Simulation summary

1. surface reaction CH<sub>3</sub>CH(CH<sub>3</sub>)OH(ad) → CH<sub>3</sub>C(CH<sub>3</sub>)OH(ad) + H(ad) on ethylbenzene-modified Ru(0001) (1.3 molecules nm⁻²), 1.59 nm² cell, PhEt: ethylbenzene: harmonic transition-state theory on optB88-vdW//rev-vdW-DF2 (remark: the same calculation in rev-vdW-DF2 missed its lab check on clean surfaces' barriers; any barrier to entering the layer is left out; may be too fast, as any rise to the separated fragments isn't counted) common logarithm of the reaction probability per surface collision from the gas phase at 300 °C, layer blocking not included -3.2
2. surface reaction HCHO(ad) → HCO(ad) + H(ad) on ethylbenzene-modified Mo(110) (1.7 molecules nm⁻²), 1.75 nm² cell, PhEt: ethylbenzene: harmonic transition-state theory on rev-vdW-DF2 (remark: this method missed its lab check on clean surfaces' barriers; the search may have missed a lower arrangement of the layer; any barrier to entering the layer is left out) common logarithm of the reaction probability per surface collision from the gas phase at 300 °C, layer blocking not included 0.0
3. CH<sub>3</sub>OH* dissociating to CH<sub>3</sub>O* + H* on Ir(111) at 2.5 Me-amd/nm², 1.61 nm² cell, Me-amd: N,N'-dimethylacetamidinate: harmonic transition-state theory on rev-vdW-DF2 (remark: this method missed its lab check on clean surfaces' barriers; any barrier to entering the layer is left out) common logarithm of the reaction probability per surface collision from the gas phase at 300 °C, layer blocking not included -2.8
4. reaction Rh(EtCp)(CO)2* → Rh(cyclo[C(CHCH3)CHCHCHCH])(CO)2* + H* on Rh(111) precovered with 7.6 CO per nm², 1.57 nm² cell: harmonic transition-state theory on r2SCAN+rVV10//rev-vdW-DF2 (remark: the same calculation in rev-vdW-DF2 missed its lab check on clean surfaces' barriers; any barrier to entering the layer is left out; the slab's lower magnetic state isn't used; may be too fast, as any rise to the separated fragments isn't counted) common logarithm of the reaction probability per surface collision from the gas phase at 300 °C, layer blocking not included 0.0